crystal & space group & functional & remark & result \\
\hline
CrCu$_2$SiS$_4$ & I$\bar{4}$2m, No. 121 & r2SCAN+SOC & - & anisotropy constant K 0.44 MJ/m³; anisotropy energy E$_{ani}$ 0.40 meV per magnetic atom \\
Zn$_4$Mg$_7$Ca$_3$ & C2/m, No. 12 & r²SCAN & - & Bader volume averaged over Ca sites 16.2 Å³; Bader volume averaged over Mg sites 13.3 Å³; Bader volume averaged over Zn sites 46.3 Å³ \\
GaAu$_2$CuSc$_4$ & R$\bar{3}$m, No. 166 & r²SCAN & - & E$_{form}$ -0.66 eV per atom \\
AuAg$_2$Ca$_2$ & C2/m, No. 12 & r²SCAN & - & width of the hyperbolic region 0.00 eV; average interband dielectric loss factor ε″ over the 800–2500 nm band 33 \\
TaNaTeO$_6$ & P$\bar{3}$1c, No. 163 & r²SCAN & - & absolute value of eQV_zz/h at the tantalum nucleus 1380 MHz; highest ν$_{NQR}$(Ta) 296 MHz; principal EFG component V$_{zz}$ at the Te site 1.20 ×10²¹ V/m²; quadrupole asymmetry parameter for tellurium 0.00; principal EFG component V$_{zz}$ at the O site 9.25 ×10²¹ V/m²; quadrupole asymmetry parameter for oxygen 0.23 \\
trirutile-type Fe$_2$LiF$_6$ & - & r2SCAN+U & - & Fe 3d PDOS per atom integrated over occupied states 5.8; iron 3d band centre (filled states only, valence band top at zero) -5.87 eV; F 2p PDOS per atom integrated over occupied states 5.7; fluorine 2p band centre (filled states only, valence band top at zero) -5.27 eV \\
Mn2Zn3Ga & C2/m & r²SCAN & - & magnetic moment per atom 0.00 μB per atom \\
Hf6PdSb2 & P-62m & r²SCAN & - & Hf 5d PDOS per atom integrated over occupied states 3.1; centre of gravity of the occupied Hf 5d states with respect to the Fermi energy -2.02 eV; Pd 4d PDOS per atom integrated over occupied states 9.0; centre of gravity of the occupied Pd 4d states with respect to the Fermi energy -4.55 eV; Sb 5s PDOS per atom integrated over occupied states 1.4; centre of gravity of the occupied Sb 5s states with respect to the Fermi energy -10.63 eV \\
ZnIn2CrO6 & P1 & r2SCAN+U shifted to the HSE06 gap & - & computed E$_{onset}$ − E$_g$ 0.16 eV; photon energy at which the direct absorption coefficient reaches 10 μm⁻¹ 2.59 eV; direct contribution to the absorption coefficient at 589 nm 0.00 per μm; ideal solar conversion efficiency of a 0.5 micron thick PV cell without phonon-assisted absorption 11.6 % \\
PuRb$_6$O$_6$ & R$\bar{3}$, No. 148 & r²SCAN & - & m$_e$* in the ab plane 33 mₑ \\
IrMoNbTi & F$\bar{4}$3m, No. 216 & r²SCAN & - & real part of the dielectric function at 633 nm 2.2; imaginary part of the dielectric function at 633 nm 59 \\
C$_{14}$H$_8$CdN$_4$O$_4$ & P2$_1$/c, No. 14 & r2SCAN+rVV10 & - & B$_0$ 36 GPa \\
TiZr$_2$C$_2$ & C2/m, No. 12 & r²SCAN & - & real part of the dielectric function at 633 nm 4.1; imaginary part of the dielectric function at 633 nm 11 \\
B4O5F2 & C2/m & r2SCAN+rVV10 & elastically unstable & density 2.20 g/cm3 \\
ZnCdPt$_2$ & P4/mmm, No. 123 & r²SCAN & metallic, and in good metals electrons carry most of the heat & κ$_e$ (Wiedemann–Franz, 300 K) 210 W m-1 K-1; B/G 2.83; compressional wave velocity 4.14 km/s; shear wave velocity 2.03 km/s; Debye sound velocity v$_D$ 2.28 km/s; Debye temperature T$_D$ 272 K; amorphous limit of the lattice thermal conductivity 0.73 W m-1 K-1 \\
BiSbO$_3$ & R$\bar{3}$, No. 148 & r2SCAN+rVV10 & - & average net Bader charge per Bi atom 1.91 e; average net Bader charge per Sb atom 1.91 e; average net Bader charge per O atom -1.28 e \\